DFT results

Ba2La2MgTi3O12 in R-3m, (11-26) surface; DFT-r2SCAN; surface energy γ 1.10 J m-2
(210) potassium strontium vanadate surface in Pnma; r²SCAN+rVV10; surface energy γ 0.73 J m-2
(111) SnNa8Sb4 surface in Fd-3m, another cut; r²SCAN+rVV10 (remark: may be polar); surface energy γ 0.33 J m-2
(331) Ga3Zr2 surface in Fdd2; DFT-PBEsol; surface energy γ 1.84 J m-2
Ti3CuO in Cmcm, (131) surface; r²SCAN+rVV10; surface energy γ 2.33 J m-2
(021) Cu2PdHf surface in Pmmn; DFT-r2SCAN; surface energy γ 1.67 J m-2
(120) SnNb3H surface in Ama2; DFT-r2SCAN; surface energy γ 1.93 J m-2
(10-11) Ni6LiSi4 surface in P-6m2, no spin; DFT-r2SCAN; surface energy γ 1.65 J m-2
(301) Al4Fe8Tb surface in I4/mmm; DFT-r2SCAN; surface energy γ 2.02 J m-2
(001) stannite ZnCu2SiTe4 surface in I-42m; DFT-r2SCAN; surface energy γ 0.38 J m-2
(110) chalcopyrite In0.5Al0.5As surface in I-42d; DFT-r2SCAN; surface energy γ 0.70 J m-2
Ba8Sr7RuO2(O2)15 in P1, (11-1) surface; DFT-r2SCAN (remark: may be polar); surface energy γ 0.41 J m-2